Calculated properties

r2SCAN + SOC gives conduction electrons in SmAsO$_{4}$ (space group I4$_{1}$/a, No. 88) a thermopower at room temperature for a doping level of 1e+18 cm⁻³ of -424 μV K⁻¹, a thermopower at room temperature for a doping level of 1e+19 cm⁻³ of -240 μV K⁻¹, a thermopower at room temperature for a doping level of 1e+20 cm⁻³ of -151 μV K⁻¹ and a thermopower at room temperature for a doping level of 1e+21 cm⁻³ of -87 μV K⁻¹.
HSE06 + SOC gives hole transport in AuAgO$_{2}$ (space group P2$_{1}$/c, No. 14) a thermopower at room temperature for a doping level of 1e+18 cm⁻³ of 540 μV K⁻¹, a thermopower at room temperature for a doping level of 1e+19 cm⁻³ of 344 μV K⁻¹, a thermopower at room temperature for a doping level of 1e+20 cm⁻³ of 167 μV K⁻¹ and a thermopower at room temperature for a doping level of 1e+21 cm⁻³ of 87 μV K⁻¹.
r2SCAN + SOC gives hole transport in TmTlSe$_{2}$ (space group R-3m, No. 166) a thermopower at room temperature for a doping level of 1e+18 cm⁻³ of 339 μV K⁻¹, a thermopower at room temperature for a doping level of 1e+19 cm⁻³ of 157 μV K⁻¹ and a thermopower at room temperature for a doping level of 1e+20 cm⁻³ of 46 μV K⁻¹.
r2SCAN + SOC gives electrons in C10H24BrN2NaO5 (space group C2) (remark: The electrons are so heavy that they may hop rather than move in bands, which the calculation assumes) a thermopower at room temperature for a doping level of 1e+18 cm⁻³ of -736 μV K⁻¹, a thermopower at room temperature for a doping level of 1e+19 cm⁻³ of -538 μV K⁻¹, a thermopower at room temperature for a doping level of 1e+20 cm⁻³ of -339 μV K⁻¹ and a thermopower at room temperature for a doping level of 1e+21 cm⁻³ of -137 μV K⁻¹.
HSE06 + SOC predicts that conduction electrons in monoclinic WY$_{2}$O$_{6}$ (remark: The electrons are so heavy that they may hop rather than move in bands, which the calculation assumes) has a thermopower at room temperature for a doping level of 1e+18 cm⁻³ of -758 μV K⁻¹, a thermopower at room temperature for a doping level of 1e+19 cm⁻³ of -560 μV K⁻¹, a thermopower at room temperature for a doping level of 1e+20 cm⁻³ of -362 μV K⁻¹ and a thermopower at room temperature for a doping level of 1e+21 cm⁻³ of -166 μV K⁻¹.
HSE06 + SOC gives holes in Li2UMo2O10 (space group P-1) (remark: The holes are so heavy that they may hop rather than move in bands, which the calculation assumes) a thermopower at room temperature for a doping level of 1e+18 cm⁻³ of 792 μV K⁻¹, a thermopower at room temperature for a doping level of 1e+19 cm⁻³ of 593 μV K⁻¹, a thermopower at room temperature for a doping level of 1e+20 cm⁻³ of 394 μV K⁻¹ and a thermopower at room temperature for a doping level of 1e+21 cm⁻³ of 188 μV K⁻¹.
r2SCAN + SOC gives hole transport in KCa$_{4}$B$_{3}$O$_{9}$ (space group Ama2, No. 40) a thermopower at room temperature for a doping level of 1e+18 cm⁻³ of 680 μV K⁻¹, a thermopower at room temperature for a doping level of 1e+19 cm⁻³ of 482 μV K⁻¹, a thermopower at room temperature for a doping level of 1e+20 cm⁻³ of 286 μV K⁻¹ and a thermopower at room temperature for a doping level of 1e+21 cm⁻³ of 100 μV K⁻¹.
r2SCAN + SOC predicts that hole transport in ZrCu$_{2}$Se$_{3}$ (space group C2/m, No. 12) (remark: The undoped crystal's own electrons and holes change the coefficient by 10 μV/K or more up to 10¹⁸ per cm³ at 600 K and up to 10¹⁹ at 900 K, and the second set's often at heavier doping and lower temperature too. Those values, of which some even have their sign reversed, hang on the gap, and on giving electrons and holes the same relaxation time. r2SCAN usually makes a gap too narrow. HSE06 gives these bands a gap of 1.01 eV) has a thermopower at room temperature for a doping level of 1e+18 cm⁻³ of 461 μV K⁻¹, a thermopower at room temperature for a doping level of 1e+19 cm⁻³ of 270 μV K⁻¹, a thermopower at room temperature for a doping level of 1e+20 cm⁻³ of 125 μV K⁻¹ and a thermopower at room temperature for a doping level of 1e+21 cm⁻³ of 76 μV K⁻¹.
HSE06 + SOC predicts that hole transport in SbB$_{2}$O$_{4}$F (space group P3$_{2}$, No. 145) has a thermopower at room temperature for a doping level of 1e+18 cm⁻³ of 665 μV K⁻¹, a thermopower at room temperature for a doping level of 1e+19 cm⁻³ of 467 μV K⁻¹, a thermopower at room temperature for a doping level of 1e+20 cm⁻³ of 272 μV K⁻¹ and a thermopower at room temperature for a doping level of 1e+21 cm⁻³ of 100 μV K⁻¹.
r2SCAN + SOC predicts that hole transport in Sc$_{3}$YO$_{6}$ (space group P2$_{1}$/m, No. 11) has a thermopower at room temperature for a doping level of 1e+18 cm⁻³ of 564 μV K⁻¹, a thermopower at room temperature for a doping level of 1e+19 cm⁻³ of 367 μV K⁻¹, a thermopower at room temperature for a doping level of 1e+20 cm⁻³ of 180 μV K⁻¹ and a thermopower at room temperature for a doping level of 1e+21 cm⁻³ of 39 μV K⁻¹.
r2SCAN + SOC gives hole transport in CuPN$_{2}$ (space group I-42d, No. 122) a thermopower at room temperature for a doping level of 1e+18 cm⁻³ of 784 μV K⁻¹, a thermopower at room temperature for a doping level of 1e+19 cm⁻³ of 585 μV K⁻¹, a thermopower at room temperature for a doping level of 1e+20 cm⁻³ of 389 μV K⁻¹ and a thermopower at room temperature for a doping level of 1e+21 cm⁻³ of 203 μV K⁻¹.
r2SCAN + SOC predicts that holes in KNaS (space group Pnma) has a thermopower at room temperature for a doping level of 1e+18 cm⁻³ of 660 μV K⁻¹, a thermopower at room temperature for a doping level of 1e+19 cm⁻³ of 463 μV K⁻¹, a thermopower at room temperature for a doping level of 1e+20 cm⁻³ of 274 μV K⁻¹ and a thermopower at room temperature for a doping level of 1e+21 cm⁻³ of 120 μV K⁻¹.
HSE06 + SOC predicts that conduction electrons in double perovskite Ba$_{2}$NaIO$_{6}$ has a thermopower at room temperature for a doping level of 1e+18 cm⁻³ of -402 μV K⁻¹, a thermopower at room temperature for a doping level of 1e+19 cm⁻³ of -211 μV K⁻¹ and a thermopower at room temperature for a doping level of 1e+20 cm⁻³ of -68 μV K⁻¹.
HSE06 + SOC gives conduction electrons in Ca$_{4}$SeS$_{3}$ (space group P4/mmm, No. 123) a thermopower at room temperature for a doping level of 1e+18 cm⁻³ of -494 μV K⁻¹, a thermopower at room temperature for a doping level of 1e+19 cm⁻³ of -298 μV K⁻¹, a thermopower at room temperature for a doping level of 1e+20 cm⁻³ of -123 μV K⁻¹ and a thermopower at room temperature for a doping level of 1e+21 cm⁻³ of -31 μV K⁻¹.
r2SCAN + SOC gives hole transport in ZnCdSeS (space group P3m1, No. 156) (remark: The undoped crystal's own electrons and holes change the coefficient by 10 μV/K or more up to 10¹⁸ per cm³ at 900 K, and the second set's often at heavier doping and lower temperature too. Those values hang on the gap, and on giving electrons and holes the same relaxation time. r2SCAN usually makes a gap too narrow. HSE06 gives these bands a gap of 1.53 eV) a thermopower at room temperature for a doping level of 1e+18 cm⁻³ of 443 μV K⁻¹, a thermopower at room temperature for a doping level of 1e+19 cm⁻³ of 253 μV K⁻¹, a thermopower at room temperature for a doping level of 1e+20 cm⁻³ of 111 μV K⁻¹ and a thermopower at room temperature for a doping level of 1e+21 cm⁻³ of 49 μV K⁻¹.
r2SCAN + SOC gives hole transport in CuLuS$_{2}$ (space group P3m1, No. 156) a thermopower at room temperature for a doping level of 1e+18 cm⁻³ of 520 μV K⁻¹, a thermopower at room temperature for a doping level of 1e+19 cm⁻³ of 324 μV K⁻¹, a thermopower at room temperature for a doping level of 1e+20 cm⁻³ of 153 μV K⁻¹ and a thermopower at room temperature for a doping level of 1e+21 cm⁻³ of 67 μV K⁻¹.